Relaxed structures from a DFT study of a Si vacancy near the interface of nitrided SiO2 on the polar faces of 4H-SiC

They can include metastable forms and reference structures, such as a clean host or a free molecule. Learned potentials proposed many of the starting structures, and made any amorphous part.

A periodic cell (C166H6N26O124Si243, charge -3, net moment 1 μB), relaxed in HSE06:
565
Lattice="10.6704 11.089 0 -11.524 11.089 0 -0.4669 -0.38 26.8402" pbc="T T T"
C -3.535 11.79 0.564
C 7.565 11.79 0.568
C 3.29 7.291 0.717
C 0.205 7.945 0.7
C -9.491 13.152 0.741
C 1.605 13.151 0.733
C 2.862 18.384 0.713
C -0.221 19.036 0.703
C -0.965 2.94 0.83
C -4.763 6.521 0.772
C -1.395 14.03 0.824
C -5.189 17.609 0.773
C 1.214 5.059 0.893
N -2.724 8.788 0.913
N 8.374 8.787 0.913
N -5.693 9.568 0.9
N 5.406 9.566 0.898
N -0.552 10.971 0.921
N 10.546 10.972 0.927
C 0.786 16.151 0.888
N -1.85 5.826 1.028
N 2.451 10.25 0.965
N -8.647 10.252 0.97
N -6.518 12.469 0.956
N 4.58 12.467 0.951
N -4.428 14.7 0.995
N 6.668 14.699 0.993
N -7.331 15.374 1.002
N 3.766 15.375 0.997
N -2.276 16.915 1.03
Si -6.073 7.859 1.322
Si 5.026 7.855 1.323
Si -1.052 9.288 1.325
Si -3.996 10.007 1.291
Si 7.105 10.006 1.291
Si -1.794 12.223 1.339
Si -1.478 20.38 1.331
Si -3.051 7.078 1.431
Si 1.992 8.549 1.361
Si -6.962 10.764 1.409
Si 4.14 10.758 1.397
Si -9.945 11.417 1.407
Si 1.151 11.412 1.388
Si 9.309 12.224 1.351
Si -4.846 12.994 1.385
Si 6.257 12.994 1.381
Si -7.764 13.68 1.414
Si 3.336 13.68 1.394
Si -3.479 18.168 1.434
Si 1.566 19.644 1.363
Si 0.768 3.333 1.469
Si -2.321 4.138 1.466
Si 2.944 5.514 1.465
Si -0.161 6.25 1.498
Si 0.338 14.425 1.453
Si -2.752 15.229 1.464
Si -5.684 15.868 1.469
Si 5.416 15.868 1.464
Si 2.518 16.61 1.454
Si -0.59 17.343 1.497
C -6.107 7.777 3.223
C 4.992 7.775 3.224
C 1.991 8.498 3.248
C -0.973 9.242 3.227
C -3.971 10.034 3.207
C 7.13 10.032 3.207
C -1.841 12.225 3.232
C 9.26 12.226 3.241
C 1.565 19.588 3.247
C -1.399 20.33 3.228
C 0.746 3.336 3.322
C -2.268 4.091 3.318
C 2.88 5.563 3.322
C -0.121 6.292 3.336
C -3.122 7.06 3.296
C -6.96 10.739 3.281
C 4.141 10.735 3.273
C -9.946 11.473 3.28
C 1.151 11.47 3.269
C -4.813 12.947 3.261
C 6.284 12.947 3.262
C -7.814 13.683 3.291
C 3.285 13.682 3.28
C 0.319 14.425 3.311
C -2.694 15.18 3.32
C -5.669 15.921 3.321
C 5.427 15.921 3.32
C 2.453 16.657 3.313
C -0.548 17.38 3.339
C -3.547 18.148 3.299
Si 0.307 1.611 3.943
Si -3.541 5.331 3.943
Si 4.58 6.061 3.936
Si 1.589 6.785 3.936
Si -1.41 7.54 3.926
Si -4.402 8.302 3.884
Si 6.698 8.3 3.886
Si -7.393 9.014 3.896
Si 3.708 9.006 3.888
Si 0.72 9.739 3.893
Si -2.263 10.49 3.868
Si 8.841 10.491 3.875
Si -5.253 11.235 3.91
Si 5.851 11.231 3.902
Si 2.86 11.96 3.913
Si -0.129 12.696 3.905
Si -3.122 13.445 3.915
Si 7.984 13.444 3.917
Si -6.101 14.181 3.936
Si 5.001 14.181 3.919
Si 2.026 14.922 3.933
Si -0.98 15.654 3.945
Si -3.972 16.42 3.948
Si 4.154 17.157 3.928
Si 1.162 17.883 3.933
Si -1.836 18.634 3.931
Si 0.294 20.833 3.91
Si 2.45 3.825 3.971
Si -0.549 4.562 3.957
Si -8.243 11.967 3.95
C 0.303 1.615 5.816
C 2.442 3.833 5.836
C -0.555 4.576 5.808
C -3.549 5.332 5.812
C 4.579 6.065 5.809
C 1.585 6.794 5.812
C -1.416 7.546 5.801
C -4.407 8.288 5.782
C 6.693 8.286 5.784
C -7.391 9.008 5.791
C 3.709 9.006 5.786
C 0.725 9.739 5.783
C -2.264 10.485 5.765
C 8.835 10.482 5.768
C -5.251 11.231 5.798
C 5.848 11.229 5.794
C -8.239 11.969 5.822
C 2.863 11.964 5.799
C -0.126 12.698 5.789
C -3.112 13.442 5.797
C 7.983 13.443 5.797
C -6.093 14.185 5.796
C 5.003 14.185 5.8
C 2.02 14.924 5.809
C -0.976 15.66 5.816
C -3.968 16.417 5.817
C 4.148 17.156 5.806
C 1.159 17.882 5.812
C -1.839 18.63 5.806
C 0.298 20.828 5.779
Si -2.261 4.091 6.422
Si 2.871 5.551 6.442
Si -0.134 6.302 6.426
Si -3.123 7.055 6.427
Si -6.111 7.793 6.431
Si 4.993 7.779 6.432
Si 2.005 8.509 6.434
Si -0.985 9.262 6.421
Si -3.977 10.007 6.419
Si 7.135 10.001 6.42
Si -6.971 10.744 6.444
Si 4.143 10.728 6.423
Si 1.154 11.46 6.407
Si -1.838 12.204 6.405
Si 9.277 12.205 6.419
Si -4.829 12.958 6.441
Si 6.285 12.952 6.428
Si 3.301 13.691 6.421
Si 0.307 14.427 6.419
Si -2.696 15.176 6.418
Si -5.679 15.904 6.447
Si 5.422 15.919 6.432
Si 2.445 16.657 6.427
Si -0.557 17.4 6.422
Si -3.545 18.141 6.434
Si 1.572 19.616 6.448
Si -1.397 20.356 6.436
Si 0.741 3.332 6.526
Si -9.939 11.478 6.511
Si -7.814 13.687 6.526
C -1.413 1.109 8.28
C 0.606 3.467 8.316
C -2.322 4.101 8.281
C -5.27 4.827 8.315
C 2.875 5.571 8.301
C -0.146 6.363 8.289
C -3.122 7.052 8.314
C -6.105 7.778 8.318
C 4.992 7.783 8.317
C -9.078 8.489 8.336
C 2.006 8.52 8.325
C -0.983 9.282 8.309
C -3.969 9.996 8.308
C 7.123 9.997 8.308
C -6.957 10.728 8.324
C 4.14 10.728 8.315
C -9.968 11.343 8.294
C 1.162 11.456 8.284
C -1.823 12.197 8.278
C -4.792 12.939 8.32
C 6.272 12.951 8.311
C -7.677 13.732 8.309
C 3.306 13.69 8.295
C 0.31 14.427 8.297
C -2.696 15.182 8.286
C -5.665 15.938 8.325
C 2.449 16.642 8.301
C -0.562 17.4 8.294
C -3.545 18.139 8.321
C -1.43 20.341 8.32
Si -0.997 2.866 8.841
Si -3.982 3.6 8.929
Si 1.138 5.089 8.864
Si -1.827 5.804 8.916
Si -4.829 6.551 8.941
Si 0.286 8.038 8.944
Si -2.687 8.777 8.935
Si -5.689 9.508 8.944
Si 5.423 9.494 8.945
Si -8.702 10.275 8.944
Si -11.593 11.004 8.923
Si -0.541 10.992 8.933
Si -3.533 11.722 8.931
Si 7.574 11.724 8.928
Si -6.565 12.49 8.93
Si 4.573 12.453 8.937
Si 1.609 13.168 8.886
Si -1.435 13.931 8.864
Si -4.407 14.68 8.93
Si -7.394 15.371 8.936
Si 3.71 15.415 8.948
Si 0.734 16.191 8.889
Si -2.26 16.899 8.931
Si -5.249 17.635 8.943
Si -0.132 19.127 8.946
Si -3.109 19.861 8.938
Si -7.813 7.277 8.956
Si 3.285 7.267 8.951
Si 2.433 10.234 8.953
C -1.031 2.828 10.693
C 1.172 5.125 10.729
C 1.621 13.155 10.746
C -1.436 13.924 10.714
C -3.967 3.596 10.823
C -1.823 5.8 10.821
C -4.819 6.541 10.838
C -2.678 8.778 10.831
C -5.677 9.478 10.848
C 5.416 9.483 10.847
C -11.636 10.981 10.842
C -0.529 10.994 10.839
C -3.522 11.717 10.832
C 7.559 11.719 10.826
C -6.504 12.441 10.837
C 4.566 12.452 10.833
C -4.382 14.685 10.831
C 0.74 16.196 10.751
C -2.251 16.89 10.835
C -5.244 17.636 10.842
C -3.111 19.865 10.836
C -7.812 7.258 10.866
C 3.284 7.274 10.859
C 0.281 8.025 10.854
C -8.661 10.203 10.87
C 2.427 10.229 10.865
C -9.443 13.118 10.875
C -7.366 15.421 10.859
C 3.719 15.413 10.857
C -0.145 19.103 10.863
Si 0.768 3.298 10.959
Si 0.306 14.424 11.136
Si -1.379 1.144 11.407
Si -2.223 4.054 11.405
Si -3.099 7.041 11.42
Si -3.975 9.997 11.444
Si 7.123 10 11.444
Si -6.958 10.726 11.448
Si -1.811 12.231 11.429
Si -4.82 12.956 11.429
Si 6.279 12.96 11.427
Si -7.795 13.676 11.425
Si -2.662 15.153 11.428
Si -3.534 18.138 11.43
Si -5.229 4.819 11.468
Si 2.845 5.532 11.46
Si -0.108 6.269 11.456
Si -6.108 7.75 11.484
Si 4.987 7.748 11.483
Si -9.106 8.493 11.479
Si 1.988 8.489 11.475
Si -0.975 9.279 11.465
Si 4.144 10.723 11.454
Si -9.923 11.459 11.47
Si 1.167 11.482 11.495
Si 3.281 13.686 11.455
Si -5.663 15.908 11.466
Si 2.42 16.627 11.485
Si -0.547 17.369 11.479
Si -1.403 20.375 11.465
C 0.761 3.303 12.745
C 0.313 14.413 12.861
C -1.367 1.168 13.314
C -2.188 4.046 13.327
C -3.092 7.054 13.29
C -3.982 10.006 13.335
C 7.114 10.008 13.335
C 4.14 10.708 13.349
C -1.79 12.257 13.332
C -4.828 12.97 13.308
C 6.262 12.972 13.302
C -3.521 18.145 13.3
C -5.186 4.828 13.388
C 2.829 5.499 13.408
C -0.123 6.246 13.416
C -6.124 7.717 13.412
C 4.971 7.717 13.411
C -9.127 8.474 13.376
C 1.97 8.48 13.367
C -0.982 9.308 13.38
C -6.955 10.706 13.352
C -7.812 13.698 13.365
C 3.265 13.698 13.367
C -2.615 15.136 13.351
C -5.61 15.918 13.392
C 2.402 16.585 13.428
C -0.552 17.336 13.441
C -1.409 20.396 13.386
C -9.927 11.487 13.497
C 1.169 11.503 13.488
Si 0.375 1.837 13.815
Si 2.216 3.721 13.805
Si -0.351 4.362 13.799
Si -2.676 2.356 13.899
Si -3.418 5.323 13.901
Si -1.41 7.57 13.933
Si -7.41 8.981 13.921
Si 3.687 8.976 13.917
Si -2.291 10.55 13.933
Si 8.812 10.558 13.927
Si -5.267 11.248 13.931
Si 5.834 11.249 13.93
Si -0.065 12.926 13.882
Si -3.112 13.444 13.914
Si 1.788 14.821 13.875
Si -0.798 15.468 13.882
Si -3.857 16.417 13.913
Si -1.843 18.671 13.947
Si -6.539 5.96 14.043
Si 4.551 5.952 14.037
Si -4.391 8.259 13.955
Si 6.702 8.263 13.957
Si -8.188 11.979 13.989
Si 2.912 11.974 13.995
Si -6.097 14.213 13.977
Si 5.002 14.213 13.975
Si 1.57 6.717 14.058
Si -10.375 9.744 14.061
Si 0.721 9.738 14.053
Si 1.142 17.817 14.074
C 0.735 3.305 15.085
C 0.311 14.385 15.172
H -4.371 8.252 15.437
H 6.717 8.26 15.44
O -2.706 2.197 15.545
O -3.13 5.444 15.521
O 3.488 8.936 15.544
O -3.559 16.537 15.533
O -7.605 8.926 15.55
O -2.541 10.735 15.573
O 8.554 10.743 15.569
O -7.875 12.059 15.623
O 3.217 12.058 15.623
O -3.122 13.278 15.559
O 4.551 5.67 15.688
N -1.575 7.762 15.656
N -5.216 11.499 15.683
N 5.878 11.503 15.679
N 4.949 14.192 15.744
O 4.129 16.763 15.692
N -2.008 18.857 15.669
N 0.738 9.425 15.806
N -6.132 14.192 15.752
N 0.313 20.506 15.817
N 1.629 6.79 15.851
N 1.205 17.875 15.864
H 0.704 3.29 16.172
Si -3.597 11.843 16.171
Si 7.501 11.852 16.165
Si -8.965 8.43 16.273
Si 2.129 8.43 16.265
Si -6.461 12.555 16.274
Si 4.635 12.555 16.274
H 0.295 14.357 16.261
Si -2.095 6.307 16.409
Si -2.527 17.403 16.42
O -0.732 5.433 16.709
Si -0.611 8.764 16.68
Si -6.507 15.58 16.717
Si 4.591 15.581 16.718
O -1.162 16.526 16.71
Si -1.036 19.855 16.69
Si 0.614 6.254 17.164
Si 0.185 17.344 17.174
O -4.972 5.169 17.709
O -2.865 6.758 17.732
O 0.033 7.678 17.717
O -5.405 16.266 17.71
O -3.292 17.847 17.748
O -0.399 18.765 17.729
O -8.517 8.43 17.809
O 2.579 8.435 17.8
O -1.308 9.683 17.822
O -3.596 11.953 17.756
O 7.494 11.967 17.75
O -7.59 15.017 17.837
O 3.505 15.019 17.836
O -1.737 20.775 17.828
O -6.613 12.601 17.898
O 4.479 12.603 17.895
Si -4.208 6.342 18.504
Si -4.641 17.433 18.512
O 1.16 5.66 18.604
O 0.728 16.744 18.611
O -5.121 7.67 18.69
O 5.975 7.675 18.692
Si -7.518 13.668 18.738
Si 3.572 13.669 18.738
O 0.287 0.655 18.824
O -0.151 11.746 18.824
O 2.086 13.074 18.946
O -9.002 13.071 18.953
Si -1.081 10.468 19.206
Si -3.896 11.462 19.249
Si 7.201 11.473 19.244
Si -1.506 21.563 19.209
Si -8.63 8.852 19.341
Si 2.465 8.857 19.332
O -5.065 10.333 19.304
O 6.036 10.34 19.299
O -9.023 10.418 19.387
O 2.068 10.423 19.374
Si -9.797 11.829 19.561
Si 1.292 11.832 19.556
Si -5.558 8.834 19.725
Si 5.538 8.843 19.722
O -2.524 10.822 19.767
O 8.577 10.844 19.765
O -3.648 5.809 19.919
O -4.083 16.899 19.928
Si 0.684 6.382 20.014
O -7.147 8.768 19.968
O 3.948 8.782 19.959
Si 0.252 17.47 20.02
O -0.953 6.209 20.121
O 1.434 7.842 20.077
O -4.105 12.801 20.125
O 6.985 12.811 20.122
O -1.385 17.298 20.125
O 1.005 18.928 20.085
O -6.909 13.864 20.218
O 4.181 13.859 20.217
O -0.375 9.829 20.561
O -0.807 20.922 20.566
Si -2.29 5.508 20.741
Si -2.721 16.594 20.744
O -2.176 3.879 20.844
O -2.602 14.965 20.839
O -4.882 8.464 21.137
O 6.207 8.473 21.137
O -10.105 11.971 21.16
O 0.989 11.971 21.156
Si -3.188 2.7 21.321
Si -3.609 13.784 21.321
O 1.186 5.68 21.393
O 0.753 16.765 21.397
Si -6.398 13.692 21.736
Si 4.695 13.694 21.735
Si -10.89 10.702 21.828
Si 0.21 10.698 21.823
O -4.979 14.465 21.874
O 6.111 14.472 21.869
O -2.532 6.103 22.214
O -3.474 10.409 22.159
O 7.627 10.409 22.155
O -6.075 12.16 22.169
O 5.022 12.165 22.174
O -2.958 17.181 22.221
O -2.472 1.834 22.489
Si -4.479 9.203 22.497
Si 6.62 9.206 22.496
O -2.887 12.92 22.488
O 3.561 14.204 22.749
O -0.571 0.084 22.768
O -9.841 9.942 22.801
O 1.264 9.942 22.794
O -0.997 11.161 22.767
O -7.527 14.201 22.756
Si 1.288 5.779 22.999
Si -2.554 11.421 23.005
Si 8.54 11.425 23.005
Si 0.858 16.871 23.002
O -5.757 9.816 23.26
O 5.346 9.821 23.266
O -3.75 8.142 23.422
O 7.348 8.14 23.416
O 1.847 4.366 23.509
Si -3.36 6.591 23.491
O 2.325 6.921 23.465
Si -6.227 11.326 23.549
O 1.416 15.458 23.516
Si -3.789 17.678 23.492
O 1.897 18.012 23.462
Si 4.873 11.33 23.554
O -4.693 5.697 23.688
O -5.123 16.786 23.689
O -0.096 6.098 23.755
O -0.526 17.193 23.758
O -7.788 11.305 23.872
O 3.311 11.305 23.877
Si 3.188 3.66 24.034
Si 2.759 14.752 24.031
Si -9.061 10.373 24.163
Si 2.039 10.371 24.16
O -2.906 11.103 24.566
O 8.186 11.102 24.565
O -6.519 7.316 24.653
O 4.578 7.317 24.657
O 4.195 4.686 24.769
Si -5.808 5.869 24.836
Si 5.288 5.869 24.84
O -2.449 6.534 24.8
Si -8.11 7.528 24.798
Si 2.986 7.526 24.801
O -5.373 11.954 24.789
O 5.725 11.96 24.795
O 3.771 15.773 24.765
O -2.88 17.626 24.803
O -8.536 9.061 24.918
O 2.558 9.06 24.918
Si -0.969 6.043 25.121
O -10.004 11.24 25.131
O 1.09 11.24 25.124
O -8.88 13.634 25.067
O 2.216 13.634 25.063
Si -1.399 17.136 25.122
O -0.042 2.171 25.239
O -0.473 13.262 25.234
O -2.807 2.355 25.368
O -3.239 13.444 25.364
O -1.123 4.466 25.487
Si -3.915 11.948 25.537
Si 7.185 11.95 25.541
O -1.554 15.557 25.484
Si 1.433 1.664 25.713
Si 1.003 12.753 25.703
Si -1.354 2.908 25.862
Si -1.787 13.999 25.855
O 2.556 6.724 26.145
O -0.297 7.141 26.141
O 2.13 17.813 26.142
O -0.725 18.229 26.145
O -5.007 5.892 26.225
O -5.431 16.982 26.226
H 0.79 4.68 26.644
H 0.36 15.777 26.639
